First-principles data

Compound; Space group; Functional; Lattice parameter along the a axis [Å]; Lattice parameter b [Å]; Cell length c [Å]; Crystallographic density D_x [g/cc]; Average distance from each atom to its closest neighbor [Å]; β angle of the conventional unit cell [deg]
HfPtS2Se2; P2/m; PBE+D3(BJ); 5.877; 3.666; 5.991; 7.696; 2.491; 95.44